With DFT-r2SCAN, we obtain for Sr₂Ca₃Pb₃ [#193] a crystallographic density Dx of 5.26 g/cm³, an energy of cohesion of 2.93 eV/atom and a D(EF) of 0.963 per eV per atom.
With DFT-r2SCAN, we obtain for chalcopyrite TlCuSe₂ a crystallographic density Dx of 6.88 g/cm³, a signed distance to the hull of all other phases (positive above) of -1 meV per atom, an energy of cohesion of 3.06 eV/atom and a D(EF) of 0.03 per eV per atom. In the lab, it shows a density of 7.11 g/cm³ (chalcopyrite, L.T.).
Calculations on Ca₂SiB₂O₇ [#113] with DFT-r2SCAN yield a crystallographic density Dx of 3.31 g/cm³, a signed distance to the hull of all other phases (positive above) of -1 meV per atom and an energy of cohesion of 6.50 eV/atom.
Calculations on YPt2B [P6222] with DFT-r2SCAN yield a crystallographic density Dx of 12.49 g/cm³, a signed distance to the hull of all other phases (positive above) of -83 meV per atom, an energy of cohesion of 6.52 eV/atom and a D(EF) of 0.20 per eV per atom.
Calculations on Gd7ScNb8O32 [C2] with DFT-r2SCAN yield a crystallographic density Dx of 6.66 g/cm³, a signed distance to the hull of all other phases (positive above) of 11 meV per atom and an energy of cohesion of 7.03 eV/atom.
Calculations on Zr₂₆PtP₂₇ [#225] with DFT-r2SCAN yield a crystallographic density Dx of 5.67 g/cm³, a signed distance to the hull of all other phases (positive above) of 83 meV per atom, an energy of cohesion of 5.98 eV/atom and a D(EF) of 0.43 per eV per atom.
With DFT-r2SCAN, we obtain for YIn [#160] (treated as non-magnetic) a crystallographic density Dx of 6.34 g/cm³, an energy of cohesion of 3.81 eV/atom and a D(EF) of 0.76 per eV per atom.
Calculations on 1T-platinum disulfide with rev-vdW-DF2 yield a crystallographic density Dx of 7.86 g/cm³ and a signed distance to the hull of all other phases (positive above) of -103 meV per atom. When it is measured, the density is 7.66 g/cm³ (hexagonal, powder).
Calculations on YTaC2 [R-3m] with r2SCAN+rVV10 yield a crystallographic density Dx of 9.33 g/cm³, a signed distance to the hull of all other phases (positive above) of -15 meV per atom, an energy of cohesion of 7.69 eV/atom and a D(EF) of 0.14 per eV per atom.
Calculations on Bi₈NiSi₇O₂₈ [#1] with DFT-r2SCAN yield a crystallographic density Dx of 6.57 g/cm³.
With DFT-r2SCAN, we obtain for Cu₇Sb [#11] a crystallographic density Dx of 9.09 g/cm³, a signed distance to the hull of all other phases (positive above) of 69 meV per atom, an energy of cohesion of 3.66 eV/atom and a D(EF) of 0.29 per eV per atom.
With DFT-HSE06, we obtain for Zn₃Ni₃₆RhO₄₀ [#2] a crystallographic density Dx of 6.89 g/cm³ and a signed distance to the hull of all other phases (positive above) of 33 meV per atom.
Calculations on SrSnTeO6 [P312] with DFT-r2SCAN yield a crystallographic density Dx of 5.43 g/cm³, a signed distance to the hull of all other phases (positive above) of -28 meV per atom and an energy of cohesion of 4.67 eV/atom.
With DFT-r2SCAN, we obtain for Rb₂Zn₃GeAs₄ [#21] a crystallographic density Dx of 4.94 g/cm³, a signed distance to the hull of all other phases (positive above) of 22 meV per atom, an energy of cohesion of 2.54 eV/atom and a D(EF) of 0.07 per eV per atom.
With r2SCAN+rVV10, we obtain for La₄YTe₇ [#8] a crystallographic density Dx of 6.01 g/cm³, a signed distance to the hull of all other phases (positive above) of 31 meV per atom, an energy of cohesion of 5.04 eV/atom and a D(EF) of 0.17 per eV per atom.
Calculations on Ti₅In₂Al [#140] with r2SCAN+rVV10 yield a crystallographic density Dx of 5.72 g/cm³, a signed distance to the hull of all other phases (positive above) of 11 meV per atom, an energy of cohesion of 4.48 eV/atom and a D(EF) of 0.47 per eV per atom.
With DFT-r2SCAN, we obtain for TaRuB [#51] a crystallographic density Dx of 13.41 g/cm³, a signed distance to the hull of all other phases (positive above) of 15 meV per atom, an energy of cohesion of 7.48 eV/atom and a D(EF) of 0.53 per eV per atom.
Calculations on rhombohedral copper scandium oxide with DFT-r2SCAN yield a crystallographic density Dx of 4.57 g/cm³ and a signed distance to the hull of all other phases (positive above) of 16 meV per atom.
Calculations on Bi₂Mn₂O₇ [#122] with DFT-r2SCAN yield a crystallographic density Dx of 8.09 g/cm³ and an energy of cohesion of 4.47 eV/atom.
Calculations on ZnTiN2 [Pna21] with DFT-r2SCAN yield a crystallographic density Dx of 4.90 g/cm³, a signed distance to the hull of all other phases (positive above) of -57 meV per atom and an energy of cohesion of 5.00 eV/atom.
Calculations on Rh2MoO6 [P42/mnm] with r2SCAN+rVV10 yield a crystallographic density Dx of 6.90 g/cm³, a signed distance to the hull of all other phases (positive above) of -19 meV per atom, an energy of cohesion of 5.33 eV/atom and a D(EF) of 0.27 per eV per atom.
Calculations on Y₁₆CoW₇O₄₈ [#1] with r2SCAN0 yield a crystallographic density Dx of 6.39 g/cm³ and a signed distance to the hull of all other phases (positive above) of 55 meV per atom.
Calculations on Ba6Si2O [P21/c] with DFT-r2SCAN yield a crystallographic density Dx of 4.39 g/cm³, a signed distance to the hull of all other phases (positive above) of 63 meV per atom and an energy of cohesion of 3.57 eV/atom.
Calculations on L12 Ni₃Ge with DFT-r2SCAN yield a crystallographic density Dx of 9.37 g/cm³, a signed distance to the hull of all other phases (positive above) of -38 meV per atom, an energy of cohesion of 4.69 eV/atom and a D(EF) of 0.48 per eV per atom.